Computed values

r2SCAN+rVV10 run on triclinic VMn2S4 in P-1 finished: maximum local moment m_max = 3.63 μB, magnetisation μ_0M = 0.00 T, magnitude of the spin polarisation of the Fermi-level density of states = 0.00 %, energy advantage of parallel spin alignment over the best alternative arrangement = -40 meV per magnetic atom
r2SCAN run on orthorhombic V3Ti9Ba11KN24 in Cmm2 finished: net magnetization = 0.00 μB per atom
r2SCAN run on (11-2)-oriented triclinic Al5Ni3Be4O16 surface in P1 (remark: may be polar) finished: surface energy γ = 1.78 J/m^2
r2SCAN+rVV10 run on triclinic Li2C2O4·10H2O in P-1 finished: mass density = 1.55 g/cm^3, energy relative to competing phases = 30 meV/atom, cohesion energy = 3.96 eV per atom
PBEsol run on tetragonal Sn2NiTi5 in I4/mcm finished: formation energy = -0.39 eV per atom
r2SCAN run on RaBiO3 in R3 finished: atomic volume = 19.0 Å³ per atom
r2SCAN+rVV10 run on trigonal PtBiS3 in P3 finished: formation energy = -0.40 eV per atom
r2SCAN run on orthorhombic AlHfBa in Pmmm finished: mass density = 5.47 g/cm^3, energy relative to competing phases = 201 meV/atom, cohesion energy = 4.11 eV per atom, electronic DOS g(E_F) = 0.78 per eV per atom
r2SCAN+rVV10 run on CsNdTe4 in P4/nbm, (001) surface (remark: 4f levels left out) finished: ionization potential = 1.36 eV
r2SCAN+rVV10 run on rock-salt SnSe in Fm-3m, (210) surface (remark: perhaps lowered by a distortion) finished: surface energy γ = 0.34 J/m^2
r2SCAN run on triclinic Ga6Fe8Mn2Cd5S28 in P1 finished: formation energy = -0.72 eV per atom
r2SCAN run on cubic AlV9Ti6 in Pm-3m finished: maximum local moment m_max = 2.06 μB, magnetisation μ_0M = 0.00 T, magnitude of the spin polarisation of the Fermi-level density of states = 0.00 %
r2SCAN run on rhombohedral Sn6Tl6MgCs6 in R-3 finished: atomic volume = 41.8 Å³ per atom
r2SCAN run on hexagonal Ti3Se4 in P6_3/m finished: formation energy = -1.37 eV per atom
r2SCAN+rVV10 run on (101)-oriented monoclinic CrPbO4 surface in P2_1/c, non-spin-polarized finished: ionization potential = 6.82 eV
r2SCAN+rVV10 run on trigonal Cu4Y3ErGe4 in P3m1 finished: formation energy = -0.78 eV per atom
r2SCAN run on rhombohedral NbRbO3 in R3m finished: mass density = 5.48 g/cm^3, energy relative to competing phases = 28 meV/atom, cohesion energy = 5.84 eV per atom
r2SCAN run on tetragonal InNiPt2 in P4/mmm finished: mass density = 15.43 g/cm^3, energy relative to competing phases = 40 meV/atom, cohesion energy = 4.97 eV per atom, electronic DOS g(E_F) = 0.52 per eV per atom
r2SCAN+rVV10 run on triclinic Hg3CaAs6O18Br2 in P1 finished: compression modulus = 51 GPa
r2SCAN+rVV10 run on triclinic GaCl2F in P-1 finished: mass density = 3.09 g/cm^3, energy relative to competing phases = 12 meV/atom, cohesion energy = 3.52 eV per atom
HSE06+D3 run on triclinic MoCrF7 in P-1 (remark: the magnetic order is undecided) finished: net magnetization = 0.00 μB per atom
r2SCAN run on CeCoB4 in Cmmm, (221) surface finished: surface energy γ = 2.04 J/m^2
r2SCAN+rVV10 run on monoclinic ZrMgTe3 in P2_1/m finished: net magnetization = 0.00 μB per atom
r2SCAN run on cubic Sc2MnS4 in Fd-3m finished: compression modulus = 76 GPa
r2SCAN run on triclinic Cu6Mo in P-1 finished: atomic volume = 12.2 Å³ per atom
r2SCAN run on rhombohedral ScNaTe2 in R-3m finished: ΔE_rxn for Te(s) release = 2.57 eV per Te atom
HSE06 run on monoclinic W3Ag10O14 in P2 finished: atomic volume = 15.8 Å³ per atom
HSE06 run on triclinic Ga4Fe4MnCd3S16 in P1 finished: formation energy = -0.75 eV per atom
HSE06 run on rhombohedral Ti3Mg2O8 in R-3m finished: energy relative to competing phases = 128 meV/atom
r2SCAN+U run on calcite-type CoCO3 finished: calculated smallest direct gap = 3.47 eV
r2SCAN run on orthorhombic NiGe in Pnma, (001) surface, no spin finished: surface energy γ = 1.46 J/m^2
r2SCAN+rVV10 run on monoclinic CoMg2Se3 in Cm finished: energy advantage of parallel spin alignment over the best alternative arrangement = -165 meV per magnetic atom